DFT results

Y2RhCuAl4 (space group Amm2) | r2SCAN meta-GGA | interband ε2 (0.5 eV) 46 | interband ε2 (0.75 eV) 32 | interband ε2 (1 eV) 23 | interband ε2 (1.25 eV) 30 | interband ε2 (1.5 eV) 28 | interband ε2 (2 eV) 19
W8Mo (space group I4/mmm) | r2SCAN meta-GGA | interband ε2 (0.5 eV) 18 | interband ε2 (0.75 eV) 26 | interband ε2 (1 eV) 20 | interband ε2 (1.25 eV) 17 | interband ε2 (1.5 eV) 19 | interband ε2 (2 eV) 26
Sr2In7Sn (space group P-4m2) | r2SCAN meta-GGA | interband ε2 (0.5 eV) 34 | interband ε2 (0.75 eV) 31 | interband ε2 (1 eV) 25 | interband ε2 (1.25 eV) 23 | interband ε2 (1.5 eV) 28 | interband ε2 (2 eV) 25
BaNiAl (space group P213) | r2SCAN meta-GGA | interband ε2 (0.5 eV) 32 | interband ε2 (0.75 eV) 17 | interband ε2 (1 eV) 12 | interband ε2 (1.25 eV) 21 | interband ε2 (1.5 eV) 24 | interband ε2 (2 eV) 19
Sr5Ca2Sn3N2 (space group Cmmm) | r2SCAN meta-GGA | interband ε2 (3 eV) 8.4 | interband ε2 (5 eV) 5.6
Sr2MgIrGa2 (space group Ibam) | r2SCAN meta-GGA | interband ε2 (3 eV) 9.0 | interband ε2 (5 eV) 4.6
Cr2As (space group P4/nmm) | r2SCAN meta-GGA | interband ε2 (0.5 eV) 55 | interband ε2 (0.75 eV) 28 | interband ε2 (1 eV) 27 | interband ε2 (1.25 eV) 21 | interband ε2 (1.5 eV) 20 | interband ε2 (2 eV) 12
Y2B3C (space group Pmm2) | r2SCAN meta-GGA | interband ε2 (3 eV) 12 | interband ε2 (5 eV) 7.0
YZr3Ir2 (space group Pmc21) | r2SCAN meta-GGA | interband ε2 (0.5 eV) 56 | interband ε2 (0.75 eV) 34 | interband ε2 (1 eV) 25 | interband ε2 (1.25 eV) 22 | interband ε2 (1.5 eV) 20 | interband ε2 (2 eV) 19
Y4PTe3 (space group I4/mmm) | r²SCAN+rVV10 | interband ε2 (3 eV) 4.1 | interband ε2 (5 eV) 8.8
Zr8NiCu3 (space group P4/mmm) | r2SCAN meta-GGA | interband ε2 (0.5 eV) 65 | interband ε2 (0.75 eV) 57 | interband ε2 (1 eV) 45 | interband ε2 (1.25 eV) 38 | interband ε2 (1.5 eV) 32 | interband ε2 (2 eV) 22
MgRh3B (space group Pm-3m) | r2SCAN meta-GGA | interband ε2 (0.5 eV) 37 | interband ε2 (0.75 eV) 31 | interband ε2 (1 eV) 20 | interband ε2 (1.25 eV) 21 | interband ε2 (1.5 eV) 20 | interband ε2 (2 eV) 33